Calculated properties

Crystal & Case & Theory & Remark & Result \\
\hline
gaseous HfHCl2 & name: dichlorohydridohafnium & ωB97M-V//ωB97X-D3(BJ) & not checked against measurements & ionization energy without geometry relaxation 7.97 eV; first adiabatic ionization energy 7.57 eV; vertical electron affinity 1.00 eV; electron affinity E(optimized neutral) − E(optimized anion) 1.05 eV; vertical electron detachment energy of the anion 1.15 eV \\
aqueous-phase cathodic half-reaction [VO(OH)(H$_{2}$O)$_{4}$]⁺ + H⁺ + e⁻ → [V(OH)$_{2}$(H$_{2}$O)$_{4}$]⁺ & - & r²SCAN-D4/SMD//B3LYP-D4 with 12 explicit outer waters & the method's mean absolute error on like measurements is 0.30 V & E°_red (vs. SHE) 0.10 V \\
reaction Mo((CH3)3CNH)((CH3)3CN)(NH2)* → Mo((CH3)3CN)2(NH2)* + H* on Mo/N-terminated β-Mo2N(001) & - & r²SCAN+rVV10//rev-vdW-DF2 & this method puts whole depositions too far uphill; the program warned about an electronic state & reaction energy with each species adsorbed separately -0.23 eV \\
TiN(111), with a full layer of O in the places of the next N, and H on one O in three & reaction O-H* + SiMe3(NMe2) → O-SiMe3* + HNMe2 (first ligand exchange), 0.93 nm² cell & r²SCAN+rVV10 & the saddle covers only a later part of the step & zero-point correction to the activation barrier (from an intermediate) 0.02 eV; ZPE contribution to the saddle-point energy relative to the separated reactants 0.02 eV \\